Calculations on VNb₃Se₈ (space group P6̄m2) with DFT (PBEsol) yield a computed band gap of 0.00 eV.